Calculated properties

| crystal | space group | case | method | remark | result |
|---|---|---|---|---|---|
| baddeleyite (zirconia) | - | titanium–vacancy pair moving on the zirconium sublattice, path: the lowest for long-range travel along one line, charge -4 | DFT-HSE06 | a rival form or path lies close; not checked against measurements | activation volume for migration (positive when the barrier increases with pressure) 1.9 Å3; ∂Em/∂ε_biax in the (001) plane, tensile strain positive -125 meV/%; strain coefficient of the migration energy under uniaxial tension along [100] -10 meV/% |
| iridium (Ir) | - | gold–vacancy pair moving on the iridium sublattice, path: the lowest for long-range travel | DFT-r2SCAN | the same calculation in PBEsol missed its lab check | activation volume for migration (positive when the barrier increases with pressure) 3.6 Å3; strain derivative of the migration barrier for biaxial strain in the (111) plane (tensile positive), minimum over orientations -169 meV/%; highest slope of migration energy vs. tensile biaxial strain in the (111) plane among hop orientations -83 meV/%; (∂Em/∂ε)_min over orientations, uniaxial stress along [100], tension positive -190 meV/%; maximum strain derivative of the migration barrier over orientations, uniaxial stress along [100] (tensile strain positive) 50 meV/% |
| ordered Hf0.5Zr0.5O2 | Pc, No. 7 | gold interstitial migration, an ordered alloy, path: the lowest for long-range travel along one line, charge +3 | DFT-r2SCAN | depends on the cell's size; a rival form or path lies close; not checked against measurements | activation volume for migration (positive when the barrier increases with pressure) -3.1 Å3; ∂Em/∂ε_biax in the (001) plane, tensile strain positive 208 meV/%; strain coefficient of the migration energy under uniaxial tension along [100] 91 meV/% |
| rhodium (Rh) | - | manganese–vacancy pair moving on the rhodium sublattice, path: the lowest for long-range travel | RPBE | a rival form or path lies close; the same calculation in PBEsol missed its lab check | activation volume for migration (positive when the barrier increases with pressure) 2.2 Å3; strain derivative of the migration barrier for biaxial strain in the (111) plane (tensile positive), minimum over orientations -66 meV/%; highest slope of migration energy vs. tensile biaxial strain in the (111) plane among hop orientations -39 meV/%; (∂Em/∂ε)_min over orientations, uniaxial stress along [100], tension positive -98 meV/%; maximum strain derivative of the migration barrier over orientations, uniaxial stress along [100] (tensile strain positive) 30 meV/% |